GGA-PBEsol gives the band of the bend of HfH bonded to two Cl and two O (mixed with the motion of the slab's own bonds; Si-O stretch of OH bonded to Hf and Si; one mode per cell) at the reacting site after the step O-HfCl3* + H2 → O-HfHCl2* + HCl (earlier: HfCl4 binds at O-H and loses Cl as HCl) on α-cristobalite SiO2(101) with a single-silanol density of 4.9 nm⁻² (simulation cell of 1.6 nm²) (remark: not checked against measurements; the product may have lower forms; less sure, as it couples to atoms that were held; rough, from few k-points) an IR band intensity per simulation cell (sum over both field directions parallel to the surface) of 160 km/mol.